Calculated properties

According to ωB97X-D3(BJ), the transition state of the gas-phase oxidative addition Ir(EtCp)(CO) + H2O → IrH(EtCp)(OH)(CO) (triplet path) has a breaking O–H bond length of 2.00 angstrom, a Mayer bond order (MBO) of the O–H bond being broken of 0.12, an Ir-O distance (forming bond) of 2.81 angstrom, a MBO of the forming Ir–O bond of 0.20, an Ir-H distance (forming bond) of 1.61 angstrom and a MBO of the forming Ir–H bond of 0.82.